First-principles data

At the r2SCAN+D3(BJ) level, GaInPAs (space group R3m, no. 160) ((0001) in-plane biaxial strain of +0.5%) shows a strain energy of 0.454 meV atom⁻¹ and a mean in-plane stress σ$_∥$ (positive = tensile) of 0.733 GPa.
At the PET-OMat-S (machine-learned potential) level, niobium iron antimonide half-Heusler (+4.5% [001]/[110] shear strain) shows a strain energy of 7.387 meV atom⁻¹ and a shearing stress (τ) of 2.967 GPa.
At the vdW-DF-cx level, 1T-stannic sulfide (+5.4% [1$\bar{1}$00]/[0001] shear strain) shows a strain energy of 2.649 meV atom⁻¹ and a shearing stress (τ) of 0.637 GPa.
At the GGA-PBEsol level, CrTiN$_2$ (space group P4/mmm, no. 123) ((110) in-plane biaxial strain of +2.4%) (remark: doubtful) shows a strain energy of 19.36 meV atom⁻¹.
According to GGA-PBE, K$_2$ClBr (space group R$\bar{3}$m, no. 166) (+1.6% equibiaxial strain in (0001), other strain components zero) has a strain energy of 1.650 meV atom⁻¹ and a mean in-plane stress σ$_∥$ (positive = tensile) of 0.500 GPa.
At the GFN1-xTB (tight binding) level, Bi$_3$SbSeTe$_5$ (space group Cm, no. 8) ((100) in-plane biaxial strain of +1%) shows a strain energy of 1.087 meV atom⁻¹ and a mean in-plane stress σ$_∥$ (positive = tensile) of 0.578 GPa.
According to EAM (force field), Cu$_2$Ni$_3$Co$_2$ (space group R3m, no. 160) (-3% equibiaxial strain in (0001), other strain components zero) has a strain energy of 27.65 meV atom⁻¹ and a mean in-plane stress σ$_∥$ (positive = tensile) of -14.46 GPa.
At the revPBE+D3 level, zinc blende cadmium monosulfide (space group F$\bar{4}$3m, no. 216) (ε_[111] = +0.75%, uniaxial) shows a strain energy of 0.303 meV atom⁻¹ and a uniaxial stress σ (positive in tension) of 0.507 GPa.
According to MACE-MPA-0+D3(BJ) (machine-learned potential), dibismuth triselenide (space group Pnma, no. 62) (-2.4% equibiaxial strain in (010), other strain components zero) has a strain energy of 9.225 meV atom⁻¹ and a mean in-plane stress σ$_∥$ (positive = tensile) of -2.349 GPa.
At the SevenNet-0 (machine-learned potential) level, SnSi3C2Ge2 (space group Pm) (-0.8% biaxial strain in the (010) plane) shows a strain energy of 1.161 meV atom⁻¹ and a mean in-plane stress σ$_∥$ (positive = tensile) of -1.409 GPa.
At the PET-OMat-S (machine-learned potential) level, IrMgSr$_2$O$_6$ (space group Fm$\bar{3}$m, no. 225) ((001) in-plane biaxial strain of -2.4%) (remark: not the ground state) shows a strain energy of 12.54 meV atom⁻¹ and a mean in-plane stress σ$_∥$ (positive = tensile) of -6.955 GPa.
At the GGA-PBE level, a nanosheet of Ge$_2$NCl (in-plane ε$_{xx}$ = ε$_{yy}$ = +2%) shows a strain energy of 1.612 meV atom⁻¹ and a mean in-plane 2D stress (positive = tensile) of 0.763 N/m.